We ran an index that was given by hand on Mo5As4 (space group I4/m) (gap: HSE06, wavelength: 365, period: 100, width: 30, height: 150) (remark: with an index that was given by hand) and found that its wire-grid polarisation extinction ratio for 365 nm light is 35.9 dB, its TM transmittance of the wire-grid polarizer at 365 nm is 66 %, its refractive index n of the film at 365 nm is 2.80 and its film k at 365 nm is 3.29. We ran r2SCAN meta-GGA on the (211) surface of AlGa4Co (space group I4/mcm) (ISPIN = 1) and found that its E_surf is 1.06 J/m2. We ran r²SCAN+U on the (20-21) surface of 8H-MnBaO3 (space group P63/mmc) (remark: may be polar) and found that its E_surf is 0.97 J/m2. We ran r²SCAN+rVV10 on Cu2HgSiTe3S (space group Cm) and found that its frequency of the softest optical mode at the Brillouin-zone center is 29 cm^-1, its top of the phonon spectrum at Γ with the LO–TO correction applied is 467 cm^-1 and its largest eigenvalue of the static dielectric tensor is 17.9.